DFT results

1. Cd2SeTe [P3m1]: PBE volume 32.7 Å³/atom
2. ScInAl2O6 [R3], -1% biaxial strain in the (0001) plane: PBE (remark: doubtful) hole mass (harmonic mean over directions) 2.027 m_e